H-terminated Si(001)-(2×1) under −3.0% in-plane strain, reaction H* + H* → H2(g) (recombinative desorption; both atoms leave one Si atom) with both atoms from the first of two neighbouring top atoms that aren't dimerised (SiH-H and SiH-H), 2.22 nm² supercell | transition-state theory on RPBE//r²SCAN+rVV10 (remark: r2SCAN+rVV10 missed its lab check on barriers) | log10 of the rate constant of crossing the barrier in s⁻¹ (400 °C) 1.7 | log10 of the rate constant of crossing the barrier in s⁻¹ (600 °C) 4.8 | log10 of the rate constant of crossing the barrier in s⁻¹ (800 °C) 6.7 | log10 of the rate constant of crossing the barrier in s⁻¹ (1000 °C) 8.0
α-cristobalite SiO2(101) with 4.9 single silanols per nm², etch step (*O)2(*S)SiF + HF(g) + H2O(g) → (*O)(*S)SiF2 + *OH + H2O(g) (HF breaking the Si-O back bond, with H2O as the proton's relay; S in place of one of the site's O neighbours), 1.63 nm² cell | transition-state theory on r²SCAN+rVV10 (remark: this method missed its lab check on barriers; the products lie above the transition state) | log10 of the rate constant of crossing the barrier in s⁻¹ (from the adsorbed state, 25 °C) -7.9 | log10 of the rate constant of crossing the barrier in s⁻¹ (from the adsorbed state, 250 °C) 0.4 | log10 of the rate constant of crossing the barrier in s⁻¹ (from the adsorbed state, 600 °C) 4.8
AlN(10-10), with one NH2 on each top Al and one H on each top N, reaction N-H* + AlCl3 → N-AlCl2* + HCl (first ligand exchange), 0.93 nm² cell | transition-state theory on r²SCAN+rVV10 (remark: this method missed its lab check on barriers; the products lie above the transition state) | log10 of the rate constant of crossing the barrier in s⁻¹ (from the adsorbed state, 100 °C) 4.2 | log10 of the rate constant of crossing the barrier in s⁻¹ (from the adsorbed state, 200 °C) 6.0 | log10 of the rate constant of crossing the barrier in s⁻¹ (from the adsorbed state, 300 °C) 7.2 | log10 of the rate constant of crossing the barrier in s⁻¹ (from the adsorbed state, 400 °C) 8.1
otherwise clean Si0.5Ge0.5(001)-2×1, strained to the lattice of Si (−2.0%), reaction Cl* + H* → HCl(g) (recombinative desorption) at the two atoms of one dimer (Ge-Cl and Ge-H), 2.36 nm² cell | transition-state theory on r²SCAN+rVV10 (remark: this method missed its lab check on barriers; one random arrangement of the alloy; the products lie above the transition state; the reference surface relaxed to a lower form) | log10 of the rate constant of crossing the barrier in s⁻¹ (400 °C) 0.8 | log10 of the rate constant of crossing the barrier in s⁻¹ (600 °C) 3.6 | log10 of the rate constant of crossing the barrier in s⁻¹ (800 °C) 5.4 | log10 of the rate constant of crossing the barrier in s⁻¹ (1000 °C) 6.7
otherwise H-terminated 4H-SiC(0001) with bilayer steps, reaction CH3* + H* → CH2* + H2(g) (elimination from an adsorbed fragment; the group's H leaves with the other site's H) at an atom of a step's edge and the lower terrace's nearest (C-CH3 and Si-H), 2.62 nm² supercell | transition-state theory on RPBE//r²SCAN+rVV10 (remark: not checked against measurements) | log10 of the rate constant of crossing the barrier in s⁻¹ (1100 °C) 1.3 | log10 of the rate constant of crossing the barrier in s⁻¹ (1350 °C) 3.2 | log10 of the rate constant of crossing the barrier in s⁻¹ (1600 °C) 4.5
hydroxylated α-Al2O3(0001), with 15.3 bridging OH per nm², reaction O-H* + HfBr4 → O-HfBr3* + HBr (first ligand exchange), 1.37 nm² cell | transition-state theory on RPBE//r²SCAN+rVV10 (remark: r2SCAN+rVV10 missed its lab check on barriers; a lower path may exist) | log10 of the rate constant of crossing the barrier in s⁻¹ (from the adsorbed state, 100 °C) -2.7 | log10 of the rate constant of crossing the barrier in s⁻¹ (from the adsorbed state, 200 °C) 0.7 | log10 of the rate constant of crossing the barrier in s⁻¹ (from the adsorbed state, 300 °C) 3.0 | log10 of the rate constant of crossing the barrier in s⁻¹ (from the adsorbed state, 400 °C) 4.5
W(110) with a terrace F density of 8.0 per nm², etch step *WO2 + *F → WO2F(g) (the W is an adatom, and takes F from the terrace), 1.13 nm² supercell | transition-state theory on rev-vdW-DF2//r²SCAN+rVV10 (remark: not checked against measurements; a higher saddle may lie on the way; the products lie above the transition state) | log10 of the rate constant of crossing the barrier in s⁻¹ (25 °C) -3.2 | log10 of the rate constant of crossing the barrier in s⁻¹ (250 °C) 3.7 | log10 of the rate constant of crossing the barrier in s⁻¹ (600 °C) 7.3
otherwise adsorbate-free GaN(10-10) surface, reaction H* + H* → H2(g) (recombinative desorption) at two bonded surface atoms (Ga-H and N-H), 1.32 nm² supercell | transition-state theory on RPBE//r²SCAN+rVV10 (remark: r2SCAN+rVV10 missed its lab check on barriers) | log10 of the rate constant of crossing the barrier in s⁻¹ (700 °C) 1.6 | log10 of the rate constant of crossing the barrier in s⁻¹ (900 °C) 3.6 | log10 of the rate constant of crossing the barrier in s⁻¹ (1100 °C) 5.1
slab of Ge(110) whose top-layer atoms are each capped with one H, etch step (*Ge)(*GeH)2GeH + HF(g) + NH3(g) → (*Ge)(*GeH)2GeF + H2(g) + NH3(g) (HF replacing H, with NH3 as the proton's relay), cell area 1.36 nm² | transition-state theory on HSE06-D3(BJ)//r²SCAN+rVV10 with a CCSD(T) cluster correction (remark: r2SCAN+rVV10 missed its lab check on barriers) | log10 of the rate constant of crossing the barrier in s⁻¹ (from the adsorbed state, 25 °C) -17.4 | log10 of the rate constant of crossing the barrier in s⁻¹ (from the adsorbed state, 250 °C) -5.0 | log10 of the rate constant of crossing the barrier in s⁻¹ (from the adsorbed state, 600 °C) 1.6
otherwise adsorbate-free GaAs(110) surface, reaction H* + H* → H2(g) (recombinative desorption) at two bonded surface atoms (Ga-H and As-H), 1.35 nm² supercell | transition-state theory on rev-vdW-DF2//r²SCAN+rVV10 (remark: r2SCAN+rVV10 missed its lab check on barriers; a higher saddle may lie on the way) | log10 of the rate constant of crossing the barrier in s⁻¹ (400 °C) 4.0 | log10 of the rate constant of crossing the barrier in s⁻¹ (550 °C) 5.7 | log10 of the rate constant of crossing the barrier in s⁻¹ (700 °C) 6.9
anatase TiO2(001) ALD starting surface with 4.7 terminal hydroxyls (OH) per nm², reaction O-TiCl3* + H2O → O-TiCl2(OH)* + HCl (co-reactant's ligand exchange; following O-H* + TiCl4 → O-TiCl3* + HCl; the grafted Ti is bonded to one O and one OH of the surface), 1.28 nm² supercell | transition-state theory on ωB97M-V//r²SCAN+rVV10 (remark: r2SCAN+rVV10 missed its lab check on barriers; a higher saddle may lie on the way; the barrier may be largely the molecule's release from another site) | log10 of the rate constant of crossing the barrier in s⁻¹ (from the adsorbed state, 400 °C) 5.1
NH2/NH-terminated β-Si3N4(0001) (6.0 NH2 nm⁻², 6.0 NH nm⁻²), reaction N-SiH2Cl* + NH3 → N-SiH2(NH2)* + HCl (co-reactant's ligand exchange; following N-H* + SiH2Cl2 → N-SiH2Cl* + HCl; the grafted Si is bonded to one NH of the surface), 1.50 nm² supercell | transition-state theory on r²SCAN+rVV10 (remark: this method missed its lab check on barriers; the products lie above the transition state) | log10 of the rate constant of crossing the barrier in s⁻¹ (from the adsorbed state, 300 °C) 7.2 | log10 of the rate constant of crossing the barrier in s⁻¹ (from the adsorbed state, 400 °C) 7.8
otherwise bare Ge(001)-2×1 with one As atom paired with the first atom in its dimer, reaction H* + H* → H2(g) (recombinative desorption) at neighbouring atoms of two dimers in one row (Ge-H and Ge-H), 2.56 nm² supercell | transition-state theory on r²SCAN+rVV10 (remark: this method missed its lab check on barriers) | log10 of the rate constant of crossing the barrier in s⁻¹ (300 °C) -0.4 | log10 of the rate constant of crossing the barrier in s⁻¹ (400 °C) 1.6 | log10 of the rate constant of crossing the barrier in s⁻¹ (500 °C) 3.1
clean Si(001)-2x1, Ge top layer, reaction N (adatom) + Ge (top layer) → N (top layer) + Ge (adatom) (an adatom's exchange into the top layer), 2.36 nm² supercell | transition-state theory on rev-vdW-DF2//r²SCAN+rVV10 (remark: not checked against measurements) | log10 of the rate constant of crossing the barrier in s⁻¹ (400 °C) 9.9 | log10 of the rate constant of crossing the barrier in s⁻¹ (600 °C) 10.5 | log10 of the rate constant of crossing the barrier in s⁻¹ (800 °C) 10.8 | log10 of the rate constant of crossing the barrier in s⁻¹ (1000 °C) 11.1
hydrogen-covered Si(001)-(2×1) surface, apart from the reaction site, with one antimony atom directly underneath that site, reaction Cl* + H* → HCl(g) (recombinative desorption) at the two atoms of one dimer (Si-Cl and Si-H), 2.36 nm² supercell | transition-state theory on r²SCAN+rVV10 (remark: this method missed its lab check on barriers) | log10 of the rate constant of crossing the barrier in s⁻¹ (400 °C) -0.9 | log10 of the rate constant of crossing the barrier in s⁻¹ (600 °C) 2.4 | log10 of the rate constant of crossing the barrier in s⁻¹ (800 °C) 4.6 | log10 of the rate constant of crossing the barrier in s⁻¹ (1000 °C) 6.0
H-terminated Si(001)-(2×1) with a nearby top-layer Sn atom (one atom, nearest equivalent site not bonded to the reaction site), reaction H* + H* → H2(g) (recombinative desorption) at the two atoms of one dimer (Si-H and Si-H), 2.36 nm² supercell | transition-state theory on RPBE//r²SCAN+rVV10 (remark: r2SCAN+rVV10 missed its lab check on barriers) | log10 of the rate constant of crossing the barrier in s⁻¹ (400 °C) -5.0 | log10 of the rate constant of crossing the barrier in s⁻¹ (600 °C) -0.8 | log10 of the rate constant of crossing the barrier in s⁻¹ (800 °C) 1.9 | log10 of the rate constant of crossing the barrier in s⁻¹ (1000 °C) 3.7